At the r2SCAN with HSE06 band edges level, Hf_Zr in ordered PbZr0.5Ti0.5O3 (space group R3m) (best-case growth conditions for incorporation, μ_Hf = -9.21 eV and μ_Zr = -9.04 eV with the elemental standard states as zero) (remark: not checked against measurements) shows a formation energy with Fermi level at valence band top (charge +3) of -0.15 eV, a formation energy with Fermi level at valence band top (charge +2) of -0.16 eV, a formation energy with Fermi level at valence band top (charge 0) of -0.05 eV and a formation energy with Fermi level in mid gap of -0.05 eV.

According to PBEsol on r2SCAN geometries, Re on Cu's site at the top of the slip by 1/6[11-2] on (111) in Cu (space group Fm-3m) (remark: not checked against measurements) has a segregation energy (on the site nearest the fault plane, negative if bound) of 0.029 eV and a segregation energy (on the lowest site near the fault, negative if bound) of -0.010 eV.

According to GGA-PBEsol, O_N in the TiN(001)/a-Ta2O5/TiN(001) stack with 5.2 excess O per nm² (6-fold Ti-coordinated site in the electrode, 4.3 Å from interface 1, 8.6×10¹³ cm⁻²) (remark: one site in one model; only its sign was checked against measurements) has a shift of the electron barrier (positive if the effective work function rises) of 0.00 eV.

According to HISS, interstitial H near the interface of HfO2/SiO2 on Si0.75Ge0.25(001) strained to Si (0.4 Å into the Si0.75Ge0.25 from interface 4, the lower (001) face of Si0.75Ge0.25 against SiO2, bonded to 2 Si at charge +1, bonded to 1 Si at charge -1) (remark: one site in one model; a metastable level in HSE06; the same calculation in HSE06 missed its lab check) has a transition level above valence band of Si0.75Ge0.25 (+1/0) of 0.88 eV.